According to r²SCAN, the 193Ir Mössbauer parameters of Al5 Ir4 Nb1 (space group P4/mmm, no. 123) has an average isomer shift relative to Ir metal of -0.36 mm/s.
At the r2SCAN+rVV10 shifted to the HSE06 gap level, Ba1 Cl6 Pu1 Rb1 (space group P-31c, no. 163) shows an index of refraction at 589 nm for light polarized perpendicular to the c-axis of 1.61 and a refractive index at 589 nm for light polarized along c of 1.58.
According to r²SCAN, H1 P1 Pa1 Ru1 (space group P4/nmm, no. 129) has an intensity reflection coefficient at 450 nm of 51 %, an intensity reflection coefficient at 550 nm of 46 %, an intensity reflection coefficient at 633 nm of 48 % and an intensity reflection coefficient at 650 nm of 48 %.
At the r²SCAN level, Ba1 Ca1 Mg6 (space group Amm2, no. 38) shows an average net Bader charge per Ba atom of 0.85 e, an average net Bader charge per Ca atom of 1.26 e and an average net Bader charge per Mg atom of -0.35 e.
According to r2SCAN+rVV10 shifted to the HSE06 gap, C10H10N4O6Zn (space group P21/c) has a zero-frequency electronic refractive index of 1.76, a clamped-ion dielectric permittivity ε(∞) of 3.08, a refractive index at 589 nm of 1.79, a long-wavelength Δn of 0.358, a 589 nm birefringence of 0.386 and an Abbe number (ν_d) of 31.
At the HSE level, C4H10AuO2PSe2 (space group Iba2, no. 45) shows a computed direct gap E_g^dir of 2.51 eV, a computed SOC-corrected band gap of 2.36 eV and a computed direct band gap with SOC of 2.36 eV.
At the r²SCAN level, Pd14 Sn1 Ti1 (space group P4/mmm, no. 123) shows a principal EFG component V_zz at the Ti site of -1.62 ×10²¹ V/m², an EFG asymmetry parameter η at the Ti site of 0.00, a magnitude of the Ti quadrupole coupling constant of 9.68 MHz, a maximum titanium nuclear quadrupole resonance (NQR) frequency of 2.07 MHz, a principal EFG component V_zz at the Sn site of -2.04 ×10²¹ V/m² and an EFG asymmetry parameter η at the Sn site of 0.00.
At the r²SCAN level, As2 Co1 Nb6 (space group P-62m, no. 189) shows an ε_2 at 3 eV excluding the intraband (Drude) term of 18 and an ε_2 at 5 eV excluding the intraband (Drude) term of 13.